Simulation summary

According to r2SCAN meta-GGA, an extra Sb atom in organosilicate glass (SiCOH) with one methyl group to three Si (charge state +1, ground-state site in each structural model, averaged over models) (remark: this method missed its lab check; the glass is a bond-switching model) has a d_NN of Sb of 2.00 Å.

According to r2SCAN meta-GGA, Sb_As substitutional defect at a 30° Shockley partial with As core in AsGa in #216 (Burgers vector 1/6⟨112⟩, line along ⟨110⟩, glide plane (111), core structure: glide set, with its core atoms paired along the line, one defect per 16.0 Å of line) has a d_min(Sb–X) in bulk, X = any neighboring atom, charge state 0 of 2.59 Å, a Löwdin charge of Sb in the bulk, charge state 0 of 0.22 e and a defect-induced volume change upon relaxation in the bulk, charge 0 of 11.3 Å^3.

According to DFT (PBEsol), Sb on Ru's site at the basal ⟨a⟩ edge dislocation in Ru in P63/mmc (Burgers vector 1/3⟨11-20⟩, line along ⟨1-100⟩, glide plane (0001), one defect per 9.3 Å of line) has a Sb nearest-neighbour distance at the dislocation core of 2.56 Å, a Löwdin atomic charge of Sb at the dislocation core of 0.03 e, a distance of the lowest-energy site from the dislocation core centre of 1.8 Å and a percentage excess in Voronoi volume at its preferred site in the pristine core of 8.9 %.